pilsenite (Bi4Te3) (space group R-3m) / r2SCAN+D4 / calculated band-gap energy 0.00 eV
BaBiAuO2 (space group Cmcm) / hybrid DFT (HSE06) / calculated band-gap energy 2.17 eV
LiInS2 (space group Pmc21) / DFT (PBEsol) / calculated band-gap energy 1.93 eV [measured: LiInS2 (orthorhombic, Pna21): band gap = 3.57 eV (direct)]
Cu2ZnSiSe4 (space group Pmn21) / hybrid DFT (HSE06) / calculated band-gap energy 1.68 eV [measured: band gap = 2.2 eV (orthorhombic, wurtzite-derived)]
CsNbMoO6 (space group P41) / hybrid DFT (HSE06) / calculated band-gap energy 4.13 eV
cubic K2LiAlF6 / DFT (r2SCAN) / calculated band-gap energy 8.90 eV
LuIrGe (space group Pnma) / r2SCAN+rVV10 / calculated band-gap energy 0.00 eV
Au2Be2Si (space group I4/mmm) / DFT (r2SCAN) / calculated band-gap energy 0.00 eV
Hg2As3F (space group C2/c) / hybrid DFT (HSE06) / calculated band-gap energy 1.40 eV
AgInTe2 (space group I-42d) / hybrid DFT (HSE06) / calculated band-gap energy 0.98 eV [measured: band gap = 0.99 eV (300 K, indirect, absorption)]
Zr2Cu2In (space group P4/mbm) / DFT (r2SCAN) / calculated band-gap energy 0.00 eV
α-AgSbS2 (space group C2/c) / hybrid DFT (HSE06) / calculated band-gap energy 2.22 eV [measured: band gap = 1.7 eV (miargyrite)]
TlAsTe2 (space group R-3m) / hybrid DFT (HSE06) / calculated band-gap energy 0.43 eV [measured: TlAsTe2 (amorphous): optical gap = 0.62 eV (300 K)]
Zn3O2S (space group Cmc21) / hybrid DFT (HSE06) / calculated band-gap energy 2.79 eV
Lu2H2SeI2 (space group Imm2) / hybrid DFT (HSE06) / calculated band-gap energy 1.63 eV
SbO(OH) (space group P21) / hybrid DFT (HSE06) / calculated band-gap energy 4.20 eV
BiSbS3 (space group P21/m) / hybrid DFT (HSE06) / calculated band-gap energy 1.81 eV
YNiGa2 (space group Cmcm) / DFT (r2SCAN) / calculated band-gap energy 0.00 eV
K3P4F3 (space group P2/m) / hybrid DFT (HSE06) / calculated band-gap energy 1.24 eV
HgBO2 (space group C2) / hybrid DFT (HSE06) / calculated band-gap energy 4.07 eV
Li2MgTiO4 (space group C2) / DD-r2SCANH / calculated band-gap energy 4.57 eV
NaTlSe2 (space group I-42d) / hybrid DFT (HSE06) / calculated band-gap energy 1.50 eV
Pb3Te2Se (space group P-3m1) / hybrid DFT (HSE06) / calculated band-gap energy 0.99 eV
Cs2BeInBr5 (space group I4/mcm) / r2SCAN+rVV10 / calculated band-gap energy 3.56 eV